1. GaIn4As3Bi2 (R3m): DFT-PBEsol (remark: without LO-TO splitting) top optical phonon 234 cm-1
2. Si3C (C2/m), (001) in-plane biaxial strain of +1.5%, no out-of-plane cell relaxation: DFT-HSE06 density of states within about 0.2 eV of the Fermi level 0.112 states/eV per atom, energy relative to the unstrained cell 5.470 meV/atom, mean in-plane stress, positive in tension 3.850 GPa
3. HfTiSi (hafnium titanium silicide) (Ima2): DFT (LDA) density of states within about 0.2 eV of the Fermi level 0.501 states/eV per atom
4. Pt2MgGa (P4/mmm): DFT-PBEsol phonon-limited resistivity at 300 K 5.7 μΩ cm